DFT results

According to HSE06, As on Si's site next to Pt on Si's site in diamond cubic Si in Fd-3m (charge -1, spin 1, about C3v symmetry, nucleus: Si with 3 Si at 2.34 to 2.36 Å and 1 As at 2.37 Å, 3.88 Å from the atom with the most spin, mean of 3 alike) (remark: the ground state is unsure; sensitive to the k-mesh; rough, as it's sensitive to the k-mesh; the isotropic part lacks core polarization) has an eigenvalue of A(²⁹Si) closest to zero of -8.92 MHz, a middle principal silicon-29 HFC value by magnitude of -9.04 MHz and a largest-magnitude principal value of the ²⁹Si hyperfine tensor of -12.7 MHz.
At the HSE06 level, fluorine substituting for carbon (F<sub>C</sub>) in 4H-silicon carbide in P6<sub>3</sub>mc, #186 (4H polytype, charge 0, spin 1/2, on the quasi-cubic site of C, about Cs symmetry, nucleus: Si with 4 C at 1.89 to 1.90 Å, 2.65 Å from the atom with the most spin, mean of 2 alike) (remark: the isotropic part lacks core polarization) shows an eigenvalue of A(²⁹Si) closest to zero of -9.92 MHz, a middle principal silicon-29 HFC value by magnitude of -10.1 MHz and a largest-magnitude principal value of the ²⁹Si hyperfine tensor of -15.0 MHz.
According to HSE06, the carbon–carbon complex (C<sub>Si</sub>–C<sub>N</sub>) in beta-silicon nitride (charge 0, spin 1/2, on the N site with 3 Si at a mean 1.73 Å, about Cs symmetry, nucleus: Si with 3 N at 1.73 to 1.75 Å and 1 C at 1.86 Å, 1.86 Å from the atom with the most spin) (remark: the isotropic part lacks core polarization) has an eigenvalue of A(²⁹Si) closest to zero of 40.2 MHz, a middle principal silicon-29 HFC value by magnitude of 43.5 MHz and a largest-magnitude principal value of the ²⁹Si hyperfine tensor of 46.0 MHz.